We ran RPBE//r2SCAN+rVV10 on the reaction La(hfac)3* → La vacancy + La(hfac)3(g) at a top La atom (originally bonded to 9 F) on LaF3(0001) surface (1.33 nm² cell) (remark: not checked against measurements; a state may be metastable; crowded by its periodic images) and found that its E_des of the etch product is -2.15 eV.